interstitial H in amorphous InGaZnO4 of low density (4.75 g/cm³), 168-atom sample no. 3 by DD-PBE0 + transition-state theory with r2SCAN prefactors (remark: a learned potential made the glass; the activation energy is too high, to judge by measurements) → trap-limited defect diffusivity at 100 °C as log10(D in cm²/s), EF at the CBM, trapping in charge state -1 -27.6, trap-limited defect diffusivity at 200 °C as log10(D in cm²/s), EF at the CBM, trapping in charge state -1 -22.1, trap-limited defect diffusivity at 300 °C as log10(D in cm²/s), EF at the CBM, trapping in charge state -1 -18.6, trap-limited defect diffusivity at 400 °C as log10(D in cm²/s), EF at the CBM, trapping in charge state -1 -16.1